Q: What does DFT-PBEsol give for GeMnNi<sub>4</sub> (C2/m)?
A: The atomic volume is 11.0 Å3/atom.

Q: What does DFT-PBEsol give for Co<sub>2</sub>Fe<sub>3</sub>Ni<sub>5</sub> (P2/m)?
A: The atomic volume is 10.6 Å3/atom.

Q: What does Stillinger-Weber (force field) give for CdSTe<sub>3</sub>Zn<sub>3</sub> (Amm2)?
A: The atomic volume is 27.4 Å3/atom.

Q: What does SevenNet-l3i5 (machine-learned potential) give for Cu<sub>3</sub>Ni<sub>2</sub>Rh<sub>3</sub> (Amm2)?
A: The atomic volume is 12.6 Å3/atom.

Task: estimate the DFT-r2SCAN result for AuIn<sub>6</sub>Ni<sub>2</sub>Pd (Pm).
Answer: atomic volume 19.4 Å3/atom

Task: estimate the DFT-r2SCAN result for GePt<sub>4</sub>Si<sub>2</sub>SnZr<sub>4</sub> (Pm).
Answer: atomic volume 19.8 Å3/atom

Q: What does DFT-PBEsol give for LaO2 (Amm2)?
A: The atomic volume is 15.1 Å3/atom.

Task: estimate the DFT-HSE06 result for GeP<sub>4</sub>SnZn<sub>2</sub> (I-4).
Answer: atomic volume 21.4 Å3/atom

Q: What does DFT-r2SCAN give for RbHg2ScTe4 (I222)?
A: The atomic volume is 40.0 Å3/atom.

Task: estimate the EAM (force field) result for Ag<sub>5</sub>Al<sub>6</sub>Au<sub>3</sub> (Amm2).
Answer: atomic volume 17.4 Å3/atom

Task: estimate the DFT-HSE06 result for La<sub>4</sub>NiPd<sub>2</sub>Pt (Pmm2).
Answer: atomic volume 25.0 Å3/atom

Task: estimate the DFT-PBEsol result for ordered VSe<sub>0.5</sub>S<sub>0.5</sub> (Pmc2<sub>1</sub>).
Answer: atomic volume 14.2 Å3/atom